Simulation summary

According to rMS-RPBEl, the Ca2Pd4InSn(10-10) surface [P-3m1] (3.9 Å thick layer) (remark: doubtful: it includes the strain energy of another functional's geometry) has a surface formation energy of 1.13 J/m^2. At the SOGGA level, the PdCu2Sn2(11-20) surface [P-6m2] (8.8 Å thick layer) (remark: doubtful: it includes the strain energy of another functional's geometry) shows a surface formation energy of 0.95 J/m^2. According to HISS, the (100) surface of ScZn2Ga2 [I4/mmm] (7.8 Å film) (remark: doubtful: it includes the strain energy of another functional's geometry) has a surface formation energy of 1.40 J/m^2. According to DFT-PBEsol, the TaAu(110) surface [P4/mmm] (12.2 Å thick layer) has a surface formation energy of 2.20 J/m^2. At the DFT-r2SCAN level, the HfPd2In(110) surface [P4/mmm] (7.1 Å thick layer) shows a surface formation energy of 1.19 J/m^2. According to PET-OMat-S (machine-learned potential), the SrAgCrTe3(001) surface [P21/m] (9.4 Å thick layer) has a surface formation energy of 0.30 J/m^2. According to DFT-r2SCAN, the CrRh2(10-10) surface [P-62m] (18.4 Å thick layer) (remark: doubtful) has a surface formation energy of 1.60 J/m^2. According to DFT-PBEsol, the (110) surface of Pd8AuSn2 [C2/m] (7.8 Å film) has a surface formation energy of 1.63 J/m^2. At the DFT-PBEsol level, the chalcopyrite Ga2AsSb(110) surface (8.4 Å thick layer) shows a surface formation energy of 0.61 J/m^2. According to r2SCAN+SOC, the In5NP2Sb2(11-20) surface [R3m] (4.2 Å thick layer) (remark: doubtful: it includes the strain energy of another functional's geometry) has a surface formation energy of 0.28 J/m^2. According to DFT-HSE06, the (010) surface of YC [C2/m] (7.0 Å film) (remark: doubtful: it includes the strain energy of another functional's geometry) has a surface formation energy of 1.42 J/m^2. According to DFT-r2SCAN, the Y3PdAl3Si2(10-10) surface [P-62m] (17.8 Å thick layer) has a surface formation energy of 1.25 J/m^2. According to r2SCAN+rVV10, the MgNi2H3(110) surface [Cmce] (6.0 Å thick layer) (remark: doubtful: it includes the strain energy of another functional's geometry) has a surface formation energy of 1.35 J/m^2. According to r2SCAN+SOC, the YTlSSe(11-20) surface [P63mc] (6.0 Å thick layer) (remark: doubtful: it includes the strain energy of another functional's geometry) has a surface formation energy of 0.67 J/m^2. At the BEEF-vdW level, the half-Heusler TiRhSb(110) surface (6.4 Å thick layer) shows a surface formation energy of 1.54 J/m^2. According to DFT-PBEsol, the TiNiAl6(010) surface [C2/m] (3.9 Å thick layer) has a surface formation energy of 1.52 J/m^2.